Computed values

According to DFT-PBEsol, monoclinic Li₄K₄Te₃Se (space group Pm) has a polycrystalline longitudinal sound velocity of 3.575 km s⁻¹, an aggregate shear-wave velocity V_S of 2.115 km s⁻¹ and a θ_D from elastic constants of 233.0 K.
At the BEEF-vdW level, rhombohedral SrTlBr₃ (space group R3c) shows a formation energy from the elements of -1.9 eV atom⁻¹.
According to rVV10, MgHf4InN2 (space group P-6m2) has a formation energy from the elements of -0.9 eV atom⁻¹.
At the DFT-r2SCAN level, orthorhombic GaInSc₂LuN₅ (space group Imm2) shows a highest phonon frequency at q = 0 for the cell used in the calculation of 657.4 1/cm.
At the DFT-HSE06 level, rhombohedral Sn₂ZnMgO₆ (space group R3) shows a computed band gap E_g of 3.9 eV.
According to DFT-PBEsol, TaW3Nb2 (space group Cmm2) has a DOS near E_F (about ±0.2 eV) of 0.692 states/eV per atom, an arithmetic mean of the Voigt and Reuss shear moduli of 94.33 GPa, a Hill-averaged Young's modulus of 251.0 GPa, a direction-averaged Drude plasma frequency of 6.751 eV, a ρ_0λ averaged over transport directions of 7.784 10⁻¹⁶ Ω m² and a Poisson's ratio (Hill) of 0.330.
At the AM05 level, trigonal Mo₃WN₄ (space group P3m1) (remark: doubtful: it includes the strain energy of another functional's geometry) shows a formation energy from the elements of -0.2 eV atom⁻¹.
According to TASK, monoclinic AlLuLa₂O₆ (space group P2₁/c) (remark: doubtful) has an electron effective mass m* of 4.24 mₑ.
At the r²SCAN+D3(BJ) level, Cu2SiO3 (space group Cmc21) (+0.8% biaxial strain in the (100) plane) shows a lowest ω_opt(Γ) (< 0 if imaginary) of 56.05 1/cm.
According to HSE06+BSE, LN-type TiZnO₃ has an E_B of the lowest-lying direct exciton of 0.616 eV, an E_opt (first bright exciton) of 4.129 eV and a 589 nm refractive index with excitonic contributions included of 2.360.
At the rSCAN level, tetragonal SnSrN₂ (space group I4̄2d) shows a volume per atom of 17 A^3/atom.
At the DFT-HSE06 level, Ag4Ge2S4TeSe (space group Cm) shows a computed band gap E_g of 1.4 eV.
According to HSEsol, AlSb (space group P63/mmc) (-1% biaxial strain in the (0001) plane) has a computed band gap E_g of 0.0 eV. In experiments on unstrained AlSb (F-43m), the band gap is 1.58 eV (indirect).
At the optB88-vdW level, rhombohedral LiK₂P (space group R3m) (remark: doubtful: it relaxed to a cell whose proportions differ from the given one's by over 8%) shows a volume per atom of 27 A^3/atom.
According to DFT-HSE06, CaPt3Ga4 (space group P4/mmm) has a volume per atom of 19 A^3/atom.
According to DFT-r2SCAN, hexagonal InAgTi (space group P6₃/mmc) has an electron-phonon mass enhancement parameter λ of 0.513 and an electron mean free path at room temperature of 2.725 nm.
According to DFT-HSE06, rhombohedral GaAcF₆ (space group R3̄m) has a unit-cell edge length a of 7.161 angstrom, a lattice constant c of 6.960 angstrom, a density ρ of 6.620 g/cm3, an average nearest-neighbour interatomic distance of 1.983 angstrom, a shortest Ga nearest-neighbour distance of 1.886 angstrom and a longest Ga bond length in the first coordination shell of 1.886 angstrom.
According to DFT-HSE06, zinc-blende BeS (under an applied pressure of 4.5 GPa) has a computed minimum direct energy gap of 6.946 eV.
According to DFT-HSE06, tetragonal SnMnN₂ (space group I4̄2d) (constrained to the ZnSnN₂ lattice) has a largest atomic spin magnetic moment of 4.202 Bohr magnetons.
At the DFT-r2SCAN level, BaSrSeSO8 (space group P3m1) shows a volume per atom of 18 A^3/atom.
According to DFT-r2SCAN, orthorhombic MgSiN2 (space group Pna21) (+1.6% biaxial strain in the (001) plane) has a lowest ω_opt(Γ) (< 0 if imaginary) of 225.2 1/cm, an ε_∞ (isotropic average) of 4.105 and an orientationally averaged refractive index in the long-wavelength limit of 2.026.
According to DFT-r2SCAN, orthorhombic SnIn₃Rh₂ (space group Fmm2) has a DOS near E_F (about ±0.4 eV) of 0.433 states/eV per atom, an arithmetic mean of the Voigt and Reuss shear moduli of 39.38 GPa, a Hill-averaged Young's modulus of 104.7 GPa, a highest phonon frequency at q = 0 for the cell used in the calculation of 221.1 1/cm, a Poisson's ratio (Hill) of 0.329 and a polycrystalline longitudinal sound velocity of 4.069 km s⁻¹.
At the OFR2 level, CaZnSn (space group P63mc) (at 1 GPa) shows a DOS near E_F (about ±0.2 eV) of 0.095 states/eV per atom.
According to DFT-HSE06, rhombohedral SrRaSeTe (space group R3m) has a computed band gap E_g of 2.6 eV.
According to DFT-HSE06, rhombohedral SnBaF₆ (space group R3̄m) (uniaxially strained by +1% along [112̄0]) has a computed minimum direct energy gap of 7.604 eV, a total energy per atom referenced to zero strain of 0.258 meV atom⁻¹ and a σ (uniaxial, tension positive) of 0.530 GPa.
According to r²SCAN+rVV10, trigonal ZrIn₂F₆ (space group P3̄m1) (-2.4% biaxial strain parallel to (0001)) (remark: without LO-TO splitting) has a highest optical phonon frequency at Γ of 575 1/cm.
At the PET-OMat-S (machine-learned potential) level, rhombohedral AuBa₂As (space group R3̄m) (remark: without LO-TO splitting) shows a highest optical phonon frequency at Γ of 125 1/cm.
At the DFT-HSE06 level, VTaC2 (space group P4mm) shows a DOS near E_F (about ±0.4 eV) of 0.340 states/eV per atom.
According to GW (G0W0 from HSE06), monoclinic In₃AlGe₂S₂ (space group C2) (constrained to the AlIn₃Si₂S₂ lattice) has a computed band gap E_g of 1.4 eV.
At the r²SCAN+D3(BJ)-ATM level, BiAlO3 (space group P4mm) shows a volume per atom of 12 A^3/atom.
According to rVV10, trigonal Ti₃STe₅ (space group P3m1) has a compression modulus of 32 GPa.
According to DFT-r2SCAN, monoclinic MgSiAs₂ (space group Cm) has an electron effective mass m* of 0.29 mₑ.